Calculated properties

Calculations on thermal ALD of Ru on Ru(0001) from Ru(dmpd)2, then CH3CH2I, then H2 (doses: 10 Pa for 2 s then 100 Pa for 10 s then 100 Pa for 10 s, with 5 s purges, dmpd: 2,4-dimethylpentadienyl) with a mean-field microkinetic model on r2SCAN+rVV10//rev-vdW-DF2 (worse than guessing on published processes) (remark: this model missed its lab check; the model has no sink for the precursor's carbon, so any that stays limits growth; self-limited growth) yield a net Ru atom uptake per ALD cycle at 300 °C of 0.94 atoms/nm² and a net Ru atom uptake per ALD cycle at 400 °C of 0.90 atoms/nm².